{"compound": "Ga7AlAs8", "space_group": "F-43m", "system": "Zr on Al's site, an ordered alloy", "method": "DD-RSH-CAM", "Zr–As nearest-neighbour bond length for charge +1 [Å]": 2.57, "zirconium displacement from the lattice site in the +1 charge state [Å]": 0.11, "Zr–As nearest-neighbour bond length for charge 0 [Å]": 2.60, "zirconium displacement from the lattice site in the 0 charge state [Å]": 0.05}